DFT results

Calculations on the reaction Hf-O + H2 → Hf-H + H-O of one molecule with one Hf-O bond in glassy Hf<sub>2</sub>Si<sub>2</sub>O<sub>5</sub>N<sub>2</sub> (at one 2.33 Å bond picked as typical, with the attacked Hf bonded to 5 O and 2 N, and the leaving O to 1 Si and 2 Hf at angles of 87° and 108° to the bond) with transition-state theory on r²SCAN+rVV10 (remark: not checked against measurements; a learned potential made the glass; the search is unsure in glasses with a metal; includes the molecule's move from another atom, where it may react more easily; the attacked bond doesn't fully break; no tunnelling or back reaction) yield an intrinsic rate constant at 400 °C with the molecule in place at the bond (log10 of the value in s⁻¹) of 3.0 and an intrinsic rate constant at 900 °C with the molecule in place at the bond (log10 of the value in s⁻¹) of 7.1.